Crystal; Space group; System; observed; Method; Remark; Result
Pt5InPb; P4/mmm; -; -; r²SCAN; -; density of states N(E) averaged over approximately EF ± 0.2 eV 0.415 states/eV per atom
SnMoS₄; P3m1, No. 156; at a pressure of 8 GPa; -; LDA; -; density of states N(E) averaged over approximately EF ± 0.2 eV 0.182 states/eV per atom
Sn; R-3; -; -; PBEsol; -; "density of states N(E) averaged over approximately EF ± 0.2 eV 0.215 states/eV per atom; relative energy E_rel (reference: P63/mmc structure) 28.63 meV/atom"
Sr2TaSnO6; P4/mmm; -; -; LDA; doubtful; density of states N(E) averaged over approximately EF ± 0.2 eV 0.113 states/eV per atom
Zr2Ta3N5; R-3m; -; -; r²SCAN+SOC; doubtful; density of states N(E) averaged over approximately EF ± 0.2 eV 0.415 states/eV per atom
LaAuIn; P-62m; -; -; r²SCAN; -; density of states N(E) averaged over approximately EF ± 0.2 eV 0.441 states/eV per atom
niobium nitride; Fm3̄m, No. 225; -; -; r²SCAN; -; "density of states N(E) averaged over approximately EF ± 0.2 eV 0.433 states/eV per atom; average band velocity magnitude at EF 8.986 10⁵ m/s"
FeNbSe₄; -; two-dimensional crystal; -; PBE; -; density of states N(E) averaged over approximately EF ± 0.2 eV 0.254 states/eV per atom
RuNi₂AgAl₄; R3̄m, No. 166; -; -; SCAN; -; density of states N(E) averaged over approximately EF ± 0.2 eV 0.276 states/eV per atom
Mn₂PI; P3m1, No. 156; -; -; r²SCAN; not the ground state; "density of states N(E) averaged over approximately EF ± 0.2 eV 0.872 states/eV per atom; average band velocity magnitude at EF 1.868 10⁵ m/s; DOS spin polarization near EF -65.88 %; max. atomic spin moment ms 4.167 Bohr magnetons"
Ti₂NbTaSi₄; Pmmm, No. 47; (010) in-plane biaxial strain of -1.6%; -; WC; doubtful: the k-mesh, or the interpolation on it, may be too coarse; density of states N(E) averaged over approximately EF ± 0.2 eV 0.529 states/eV per atom
Sc₆GaAlC₂; P4/mmm, No. 123; -; -; PBE+SOC; doubtful; density of states N(E) averaged over approximately EF ± 0.2 eV 0.181 states/eV per atom
L11 PtCu; -; (0001) in-plane biaxial strain of +1%; -; r²SCAN; doubtful; density of states N(E) averaged over approximately EF ± 0.2 eV 0.404 states/eV per atom
Ta2TiC3; P-3m1; -2.25% biaxial strain in the (11-20) plane; -; PBEsol; doubtful: the average over energy may be far from the value at the Fermi level itself, and can even change the other way; density of states N(E) averaged over approximately EF ± 0.2 eV 0.317 states/eV per atom
CoIr₃Ni₂Si₃; P3m1, No. 156; -; -; r²SCAN; -; "density of states N(E) averaged over approximately EF ± 0.2 eV 0.485 states/eV per atom; DOS spin polarization near EF -21.02 %; max. atomic spin moment ms 1.407 Bohr magnetons"
NbTi; Pm3̄m, No. 221; with the lattice vectors of NbRu; -; RPBE; -; "density of states N(E) averaged over approximately EF ± 0.2 eV 1.666 states/eV per atom; average band velocity magnitude at EF 4.476 10⁵ m/s"
RhPtAl2; P4/mmm; on the lattice of RhNiAl2; -; PBE; -; "density of states N(E) averaged over approximately EF ± 0.2 eV 0.520 states/eV per atom; average band velocity magnitude at EF 4.863 10⁵ m/s; intraband plasma frequency ωp (isotropic average) 6.331 eV; unscreened plasma energy in the basal plane 6.481 eV; intraband plasma frequency ωp (E ∥ c) 6.020 eV; directionally averaged resistivity–mean free path product 8.318 10⁻¹⁶ Ω m²"
TaSnTe₄; P6̄m2, No. 187; -; -; LDA; -; density of states N(E) averaged over approximately EF ± 0.2 eV 0.843 states/eV per atom
copper; -; -; shear modulus = 48 GPa (bulk), Young's modulus = 117 GPa (hard temper), C11 = 168 GPa (single crystal, 300 K), C12 = 121.4 GPa (fcc); PBEsol; -; "density of states N(E) averaged over approximately EF ± 0.2 eV 0.299 states/eV per atom; average band velocity magnitude at EF 10.85 10⁵ m/s; G_Hill 60.86 GPa; Hill Young's modulus EH 162.0 GPa; elastic stiffness c11 201.4 GPa; elastic stiffness c12 139.1 GPa"
rhombohedral antimony; -; -; -; PBEsol; doubtful; density of states N(E) averaged over approximately EF ± 0.2 eV 0.087 states/eV per atom
In; I41/amd; -; -; PBE; -; "density of states N(E) averaged over approximately EF ± 0.2 eV 0.568 states/eV per atom; average band velocity magnitude at EF 12.43 10⁵ m/s"
WS3; Pm-3m; at 4 GPa; -; SCAN; -; "density of states N(E) averaged over approximately EF ± 0.2 eV 0.566 states/eV per atom; average band velocity magnitude at EF 5.844 10⁵ m/s"
Ce₄AuAgCu₂; Pmmm, No. 47; -; -; PBEsol; -; density of states N(E) averaged over approximately EF ± 0.2 eV 2.317 states/eV per atom
TiCuAl₂; Imm2, No. 44; +4.5% strain applied along the [010] axis; -; r²SCAN; -; "density of states N(E) averaged over approximately EF ± 0.2 eV 0.774 states/eV per atom; average band velocity magnitude at EF 3.720 10⁵ m/s"